Computed values

1. Zr3Co2PtAl3 in #189: HISS+SOC (remark: doubtful: it relaxed to a cell whose proportions differ from the given one's by over 8%) density of states within about 0.4 eV of the Fermi energy 0.181 states/eV per atom
2. YZnAl in #189: MACE-MPA-0 (machine-learned potential) elastic stiffness constant C44 59.26 GPa, highest zone-center phonon frequency of the computed cell 239.5 1/cm, VRH Poisson's ratio 0.254, longitudinal wave velocity of the polycrystalline aggregate 5.116 km s⁻¹, polycrystalline transverse sound velocity 2.937 km s⁻¹, elastic-constant Debye temperature T_D 355.5 K
3. Sc4NiIn3 in P4/mmm, Sn substituting for In (site 1 of 2), 1 in 12: DFT-r2SCAN (remark: doubtful) net μ_spin per cell 4.506 μB
4. PtAg3 in #139, Cu dopant on an Ag site (site 1 of 2), 1 in 24: DFT-PBEsol energy of substitution 0.17 eV